Calculated properties

[HSE06 hybrid DFT] trigonal CsRbTl₂Te₂ [P3̄m1]: calculated bandgap energy = 1.8 eV
[GW (G0W0@r²SCAN)] orthorhombic InTiF₅ [Immm]: calculated bandgap energy = 4.4 eV
[r2SCAN meta-GGA] Hf3Cu2Au [P4mm]: calculated bandgap energy = 0.0 eV
[r2SCAN meta-GGA] MgMnSb [Pnma]: calculated bandgap energy = 0.0 eV